Computed values

[DFT (r2SCAN)] Pt2Sc2O7 (space group Fd-3m): cell volume per atom = 10.9 Å³ per atom
[r²SCAN+U+rVV10] Cu5O6 (space group C2/m): cell volume per atom = 10.5 Å³ per atom
[DFT (r2SCAN)] Hf4Ti2TlPbB10 (space group P3m1): cell volume per atom = 11.9 Å³ per atom
[DFT-PBEsol] MoSi2-type Au2Al: cell volume per atom = 16.1 Å³ per atom
[DFT (LDA)] Zr5In12Sn3 (space group I4/m): cell volume per atom = 21.2 Å³ per atom
[DFT (r2SCAN)] NiV4S8 (space group C2/m): cell volume per atom = 16.9 Å³ per atom
[DFT (r2SCAN)] Ti7Ru3Pt6N3 (space group Pm-3m): cell volume per atom = 13.2 Å³ per atom
[r²SCAN+rVV10] Rb4LiCuAl2P4 (space group Pmm2): cell volume per atom = 25.9 Å³ per atom
[r²SCAN+U] Sr7Cu16HgO24 (space group Pmm2): cell volume per atom = 13.1 Å³ per atom
[DFT (r2SCAN)] FePd2 (space group I4/mmm): cell volume per atom = 14.2 Å³ per atom
[DFT (r2SCAN)] ZnTaSi2N4 (space group P-6m2): cell volume per atom = 11.5 Å³ per atom
[DFT-PBEsol] Zr2SnO2 (space group I4/mmm): cell volume per atom = 14.7 Å³ per atom
[r²SCAN+rVV10] Ge9Te2 (space group P-4m2): cell volume per atom = 25.5 Å³ per atom
[r²SCAN+rVV10] Na2HfTe3 (space group R-3): cell volume per atom = 29.2 Å³ per atom
[r²SCAN+rVV10] BaScON (space group P4/nmm): cell volume per atom = 16.6 Å³ per atom
[DFT (r2SCAN)] Ti6CN5 (space group C2/m): cell volume per atom = 9.6 Å³ per atom
[DFT (r2SCAN)] Ti2VMo3Os (space group Pnma): cell volume per atom = 15.0 Å³ per atom
[DFT (r2SCAN)] ZnBe4O5 (space group P21): cell volume per atom = 7.7 Å³ per atom
[DFT (r2SCAN)] TlInF4 (space group C2/c): cell volume per atom = 16.8 Å³ per atom
[DFT (r2SCAN)] Ta2FeGe6 (space group Immm): cell volume per atom = 15.5 Å³ per atom
[optB86b-vdW] BiTeSe4 (space group P2/m): cell volume per atom = 27.5 Å³ per atom
[hybrid DFT (HSE06)] MgIn2Ti(BO3)4 (space group P-1): cell volume per atom = 9.8 Å³ per atom
[DFT (r2SCAN)] CsBaBi2Nb3O12 (space group Cm): cell volume per atom = 15.9 Å³ per atom
[r²SCAN+rVV10] KMg2HTe2 (space group P4/mmm): cell volume per atom = 25.4 Å³ per atom
[DFT (r2SCAN)] Al3BC (space group P63cm): cell volume per atom = 12.1 Å³ per atom
[r²SCAN+rVV10] Rh4CuIn5 (space group P4/m): cell volume per atom = 16.3 Å³ per atom
[B3LYP] Pt7IrO15F (space group P32): cell volume per atom = 10.2 Å³ per atom
[DFT (r2SCAN)] TaIr7 (space group P-6m2): cell volume per atom = 14.6 Å³ per atom
[DFT (r2SCAN)] ordered Mo4Ga1.25Al1.75B4 (space group Cmm2): cell volume per atom = 11.3 Å³ per atom
[r²SCANh] Cs2SiSb2 (space group Ibam): cell volume per atom = 43.4 Å³ per atom
[DFT (r2SCAN)] TaNi2Pd (space group P4mm): cell volume per atom = 13.1 Å³ per atom
[DFT (r2SCAN)] AlTi4Ge2AsO16 (space group Pmma): cell volume per atom = 9.8 Å³ per atom